An In atom (bonded to 5 O; 3.12 Å from the defect) at interstitial H (charge -1; as a hydroxyl; nearest metals Zn at 2.4 Å, Zn at 2.5 Å, Zn at 2.5 Å, Zn at 2.6 Å and In at 3.0 Å) in amorphous In-Zn oxide (In:Zn = 2:1) was studied in HSE06 on r²SCAN geometries (remark: such values missed their lab check, which had only other elements; a learned potential made the glass; it may ionize in a larger cell; metals trap two of the electrons, and in HSE06 such forms are almost never as stable as charge +1), where its ¹¹⁵In quadrupolar coupling constant C_Q equals -322 MHz.

Ge-substituted cubic BN (F-43m) ([Ge] = 1.3×10²¹ cm⁻³, 1.56% of B sites) (periodically repeated neutral dopants, lattice constants fixed at the undoped r2SCAN values) was studied in DFT (r2SCAN) (remark: not checked against measurements), where its direction-averaged linear strain of the lattice at zero stress equals 0.456 %, its linear lattice strain per unit dopant concentration equals 3.43 Å3 and its calculated lattice-strain contribution to the doping-induced band gap change equals -0.018 eV.

Within hybrid DFT (HSE06), a pair made of substitutional niobium on the zirconium site and a vacant oxygen site (NbZr–VO) in m-ZrO₂ (charge-state-specific ground-state geometry) (remark: the supercell may bias an open shell's anisotropy; not checked against measurements) is found to have an ε(0/-1) − E_VBM at ΔV/V = -1.5% (hydrostatic) of 4.641 eV, an ε(0/-1) − E_VBM at ΔV/V = +1.5% (hydrostatic) of 4.544 eV, a Fermi level above EV at which the stable charge state changes between 0 and -1, with -2% biaxial strain in the (001) plane of 4.763 eV, a Fermi level above EV at which the stable charge state changes between 0 and -1, with +2% biaxial strain in the (001) plane of 4.449 eV, a Fermi level above EV at which the stable charge state changes between 0 and -1, at -1% strain under uniaxial stress along [100] of 4.630 eV and a Fermi level above EV at which the stable charge state changes between 0 and -1, at +1% strain under uniaxial stress along [100] of 4.536 eV.

the elementary step *N₂H₄ → *NH₂NH + *H on Ir(211) in the presence of 1.6 adsorbed MeCp per nm² (slab area 1.82 × 10⁻¹⁴ cm² per cell) was studied in harmonic transition-state theory on r²SCAN+rVV10//rev-vdW-DF2 (remark: the same calculation in rev-vdW-DF2 missed its lab check on clean surfaces' barriers), where its base-10 logarithm of the forward reaction rate constant in s⁻¹ at 200 °C equals 8.6, its base-10 logarithm of the forward reaction rate constant in s⁻¹ at 300 °C equals 9.4, its base-10 logarithm of the forward reaction rate constant in s⁻¹ at 400 °C equals 9.9 and its log10 of the reverse rate coefficient in s⁻¹ per surface site at 300 °C, for unit coverages of the reacting species equals 1.3.

Within G0W0@ωB97X-D3(BJ)//ωB97X-D3(BJ), gaseous Ru(EtCp)2 (name: bis(ethylcyclopentadienyl)ruthenium) (remark: not checked against measurements) is found to have a binding energy of occupied level 13, counted from the highest, with levels of like energy grouped of 13.9 eV, a binding energy of occupied level 14, counted from the highest, with levels of like energy grouped of 14.5 eV, a binding energy of occupied level 15, counted from the highest, with levels of like energy grouped of 15.1 eV, a binding energy of occupied level 16, counted from the highest, with levels of like energy grouped of 15.6 eV, a binding energy of occupied level 17, counted from the highest, with levels of like energy grouped of 16.6 eV and a binding energy of occupied level 18, counted from the highest, with levels of like energy grouped of 17.5 eV.

interstitial carbon just below the tungsten (100) surface (C in its lowest-energy position at 2.15–4.3 Å depth, 1.2 atoms nm⁻²) was studied in rev-vdW-DF2, where its lowest of the three vibrational frequencies of C (host atoms fixed) equals 553 cm⁻¹, its middle of the three vibrational frequencies of C (host atoms fixed) equals 556 cm⁻¹ and its largest of the three carbon vibration frequencies in the rigid-lattice approximation equals 980 cm⁻¹.

Within rev-vdW-DF2//r²SCAN+rVV10, CO-adsorbed fluorinated α-Al₂O₃(0001) slab with 5.1 terminal and 5.1 bridging F per nm² (molecularly adsorbed at 0.73 per nm²) (remark: not checked against measurements) is found to have a ΔE_ads (negative means binding) of -0.35 eV.

Within harmonic transition-state theory on optB88-vdW//rev-vdW-DF2, the surface dissociation step RuH₂(PF₃)* + * → RuH(PF₃)* + H* on Al/Ru-terminated RuAl(110) (remark: the same calculation in rev-vdW-DF2 missed its lab check on barriers; a ligand is bound by another atom than usual) is found to have a base-10 logarithm of the forward reaction rate constant in s⁻¹ at 200 °C of 12.4, a base-10 logarithm of the forward reaction rate constant in s⁻¹ at 300 °C of 12.6, a base-10 logarithm of the forward reaction rate constant in s⁻¹ at 400 °C of 12.7 and a log10 of the reverse rate coefficient in s⁻¹ per surface site at 300 °C, for unit coverages of the reacting species of 9.5.

An O atom (bonded to 4 Hf at 2.09 to 2.49 Å; 3.9 Å from the defect's centre; 4.2 Å into the amorphous HfO2 from the electrode's outer plane) at interstitial O (1.2 Å outside the electrode's outer plane) in a stack of Ti₃AlC(001)/a-HfO₂/Ti₃AlC(001) stack was studied in LAK ΔSCF on r²SCAN geometries (remark: atoms' shifts narrowly missed their lab check; one small model of the interface; includes a wider rearrangement of the stack; the stack's own moments are left out), where its O 1s core-level shift relative to the same atom in the defect-free structure equals 0.48 eV.

Within HSE06 on r²SCAN geometries, interstitial C atom at the Si-type core of the Frank partial of vacancy character in SiC [P6₃mc] (4H, 1/4[0001] Burgers vector, ⟨11-20⟩ line, (0001) fault, lowest core configuration found, one defect per 12.3 Å of dislocation line) (remark: not checked against measurements) is found to have a ground-state charge of the core-segregated defect with EF at the middle of the band gap of 0.00 e, an equilibrium charge state q in the bulk for EF = E_VBM + Eg/2 of 0.00 e, a charge transition level ε(+2/0) at the dislocation core, relative to the bulk VBM of 1.11 eV, a charge transition level ε(0/-1) at the dislocation core, relative to the bulk VBM of 1.95 eV, a (+2/+1) transition level above the bulk valence band maximum for the defect in bulk material of 0.99 eV and a (+1/0) transition level above the bulk valence band maximum for the defect in bulk material of 1.52 eV.

The reaction Fe* + 2 Cl* + Hhfac(g) → Fe vacancy + FeCl(hfac)(g) + HCl(g) at a top Fe atom (originally bonded to 5 Cl) on FeCl₂ surface with (101̄4) orientation (periodic surface cell, 1.50 nm² in area) was studied in r²SCAN+rVV10 (remark: this method missed its lab check on which materials etch; includes a rearrangement of the surface; the vacancy's form may be peculiar to r2SCAN+rVV10), where its energy change of the overall reaction per etched atom equals 1.97 eV.

A pair made of substitutional carbon on the oxygen site and substitutional magnesium on the hafnium site (CO–MgHf) in baddeleyite-type HfO₂ (charge +1, spin 1/2, on the O site with 3 Hf at a mean 2.08 Å, about C1 symmetry, nucleus: O with 1 C at 1.41 Å, 2 Hf at 2.22 to 2.42 Å and 1 Mg at 2.34 Å, 1.41 Å from the atom with the most spin) was studied in DD-PBE0 on HSE06 geometries, where its ¹⁷O hyperfine coupling (Axx + Ayy + Azz)/3 equals -20.4 MHz, its uniaxial hyperfine constant b of the oxygen-17 nucleus (A∥ = a + 2b) equals -21.0 MHz, its ¹⁷O CQ equals -7.78 MHz and its atomic spin population (Voronoi partitioning) equals 0.117 electrons.